| Formula | Space group | System | Method | Result |
|---|---|---|---|---|
| In2Al | #11 | - | r2SCAN | density 6.14 g/cm³; cohesive energy 2.78 eV/atom; states at Fermi level 0.43 per eV per atom |
| Cu2HgSn2O4 | #12 | - | r²SCAN+rVV10 | formation energy -1.2 eV/atom |
| BaCuO2 | P42/mmc | - | r²SCAN+U | largest atomic moment 0.51 μB; magnetisation 0.00 T; lead of parallel spins over the best other order -100 meV per magnetic atom |
| In3WO6 | #2 | - | r²SCAN+U | bulk modulus 182 GPa |
| NiTh4N4 | P4/nmm | - | r2SCAN | bulk modulus 171 GPa |
| Y3AlH4 | #123 | - | r2SCAN | density 4.18 g/cm³; energy above competing phases -2 meV/atom; cohesive energy 3.88 eV/atom; states at Fermi level 0.24 per eV per atom |
| Mn20Al3C6 | #5 | - | r2SCAN | formation energy 0.0 eV/atom |
| ordered Cs2SbI0.5Br0.5Cl5 | #65 | (111) slab | r2SCAN | surface energy 0.1 J/m2 |
| BiNbSbSe6 | #2 | - | r2SCAN | magnetic moment 0.0 μB/atom |
| KGaTe2 | I-42d | - | HSE06 | magnetic moment 0.0 μB/atom |
| CuZnVO4 | #146 | (10-10) slab | r²SCAN+U+rVV10 | surface energy 0.9 J/m2 |
| Sn(OH)Br | #143 | - | r²SCAN+rVV10 | calculated least direct gap 2.67 eV |
| PdSO4 | C2/c | - | HSE06 | calculated least direct gap 3.15 eV; calculated band gap with spin-orbit coupling 3.15 eV |
| cubic perovskite BaMoO3 | - | u: 4.6, j: 0.46, bands: r2scan, kelvin: 600 | r²SCAN+DMFT on the frontier bands at 600 K with U = 4.6 eV and J = 0.46 eV | instantaneous local moment along one axis by DMFT on the frontier bands 1.67 μB |
| In2SnTe | #122 | - | r2SCAN | shear modulus 17 GPa; Young's modulus 44 GPa |
| YThPaAs4 | #24 | - | r²SCAN+rVV10 | magnetic moment 0.0 μB/atom |